Calculated properties

crystal	system	theory	remark	core-level Zn 2p binding-energy shift (relative to its element's mean in the defect-free film) [eV]
amorphous InGaZnO4 of low density (4.75 g/cm³)	Zn atom (neighbours O at 1.81, 1.91 and 1.94 Å; nearest metal Zn at 2.97 Å; 2.58 Å from the defect) at interstitial H (charge +1; as a hydroxyl; nearest metals Ga at 2.5 Å, Ga at 2.5 Å, Zn at 2.6 Å, In at 2.9 Å and In at 3.2 Å)	HSE06 ΔSCF on r²SCAN geometries	not checked against measurements; a learned potential made the glass; the structure isn't a minimum in HSE06; without the cell's charged background, about 0.2 eV higher per unit of positive charge	0.60
amorphous Ga-Zn oxide (Ga:Zn = 1:1)	Zn atom (neighbours O at 1.88, 1.89 and 1.96 Å; nearest metal Ga at 2.89 Å; 3.06 Å from the defect) at an O vacancy (charge +2; the missing O was bonded to 2 Ga and 2 Zn; nearest metals Ga at 2.5 Å, Zn at 2.6 Å, Zn at 3.0 Å, Ga at 3.1 Å and Zn at 3.1 Å)	LAK ΔSCF on r²SCAN geometries	not checked against measurements; a learned potential made the glass; without the cell's charged background, about 0.2 eV higher per unit of positive charge	1.19